Task: estimate the optB86b-vdW on r²SCAN geometries result for Pt diffusion via vacancies in TaSi2 (space group P6222, No. 180) (substitutional on the Si site, paired with V_Si) (remark: not checked against measurements).
Answer: solute-vacancy binding energy (positive if they attract) -0.05 eV

Task: estimate the RPBE on r²SCAN geometries result for Au migration by the vacancy mechanism in NiSi (space group Pnma) (on Si's site, paired with a vacancy of Si, axes b < a < c) (remark: not checked against measurements).
Answer: solute-vacancy binding energy (positive if they attract) -0.12 eV

Q: What does RPBE on r²SCAN geometries give for Co migration by the vacancy mechanism in RuTi (space group Pm-3m) (on Ru's site, paired with a vacancy of Ru) (remark: not checked against measurements)?
A: The solute-vacancy binding energy (positive if they attract) is 0.12 eV.

Q: What does RPBE on r²SCAN geometries give for Al diffusion via vacancies in TiN (space group Fm-3m, No. 225) (substitutional on the N site, paired with V_N) (remark: not checked against measurements)?
A: The solute-vacancy binding energy (positive if they attract) is 0.16 eV.

Task: estimate the optB86b-vdW on r²SCAN geometries result for Cu migration by the vacancy mechanism in Ti5Si3 (space group P63/mcm) (on Ti's site, paired with a vacancy of Ti) (remark: not checked against measurements).
Answer: solute-vacancy binding energy (positive if they attract) 0.11 eV

Task: estimate the PBEsol on r²SCAN geometries result for Al migration by the vacancy mechanism in HfN (space group Fm-3m) (on N's site, paired with a vacancy of N) (remark: not checked against measurements).
Answer: solute-vacancy binding energy (positive if they attract) 0.30 eV

Q: What does optB86b-vdW on r²SCAN geometries give for Al diffusion via vacancies in TaC (space group Fm-3m, No. 225) (substitutional on the Ta site, paired with V_Ta) (remark: not checked against measurements)?
A: The solute-vacancy binding energy (positive if they attract) is -0.10 eV.

Q: What does DFT-r2SCAN give for Fe diffusion via vacancies in TiSi2 (space group Fddd, No. 70) (on the Ti sublattice, in a pair with one Ti vacancy, cell setting with a < b < c) (remark: not checked against measurements)?
A: The solute-vacancy binding energy (positive if they attract) is 0.36 eV.

Task: estimate the PBEsol on r²SCAN geometries result for Sn diffusion via vacancies in NiAl (space group Pm-3m, No. 221) (substitutional on the Al site, paired with V_Al) (remark: not checked against measurements).
Answer: solute-vacancy binding energy (positive if they attract) 0.51 eV

Q: What does optB86b-vdW on r²SCAN geometries give for Cu diffusion via vacancies in TiAlN2 (space group I41/amd, No. 141) (alloy with ordered site occupancy, diffusing atom at a N lattice site, forming a pair with a missing N atom) (remark: not checked against measurements)?
A: The solute-vacancy binding energy (positive if they attract) is 0.78 eV.

Q: What does optB86b-vdW on r²SCAN geometries give for Ag diffusion via vacancies in Ti2AlC (space group P63/mmc, No. 194) (substitutional on the Al site, paired with V_Al) (remark: not checked against measurements)?
A: The solute-vacancy binding energy (positive if they attract) is 0.13 eV.

Q: What does RPBE on r²SCAN geometries give for Cu diffusion via vacancies in Al3Sc (space group Pm-3m, No. 221) (substitutional on the Al site, paired with V_Al) (remark: not checked against measurements)?
A: The solute-vacancy binding energy (positive if they attract) is -0.08 eV.